Task: estimate the DFT-HSE06 result for ordered Mg₀.₂₅Hg₀.₇₅Te (Amm2, orthorhombic).
Answer: calculated band-gap energy 0.50 eV

Q: What does DFT (LDA) give for Ti₃MoGe₂ (P-3m1, trigonal)?
A: The density of states N(E) averaged over approximately E_F ± 0.2 eV is 0.753 states/eV per atom.